When FeBa2O4 in No. 62 is calculated with r2SCAN+U, the nearest-neighbour Fe–O distance is 1.77 Å and the nearest-neighbour Ba–O distance is 2.63 Å.

We ran r²SCAN on Zn2Au4Pd3 in No. 71 and found that its E_f is -0.2 eV atom⁻¹.

We ran r²SCAN on Ti4ZrN in No. 15 (remark: metallic, and in good metals electrons carry most of the heat) and found that its bulk-to-shear modulus ratio is 2.01, its longitudinal elastic wave velocity (v_l) is 6.61 km/s, its sound velocity v_T (shear mode) is 3.61 km/s, its average sound velocity is 4.03 km/s, its θ_D is 476 K and its κ_min is 1.2 W/m·K.

When W2Ta in No. 12 is calculated with r²SCAN, the Fermi-level density of states g(E_F) in the presence of SOC is 0.41 per eV per atom and the binding energy per atom relative to free atoms (SOC included) is 7.66 eV atom⁻¹.